Simulation summary

When a surface Hf atom (bonded to 6 O, and to F of the adsorbate; 2.7 Å below the adsorbate-free surface's top heavy atom; one of 2 alike) beside reacted hexafluorobutadiene (split into F (on Hf) and C4F5 (on O)) on hydroxylated monoclinic HfO2(-111), with 2.3 terminal OH, 2.3 bridging OH and 2.3 H2O per nm² (coverage 0.76 per nm²) is calculated with r2SCAN on r2SCAN+rVV10 geometries (remark: other products may be lower), the ground-state q_Bader(Hf) is 2.65 e, the Q_Bader of Hf (final state, incl. core-hole charge) is 2.81 e and the CLS_max − CLS_min for Hf 4f7/2 over like atoms (initial state) is 0.17 eV.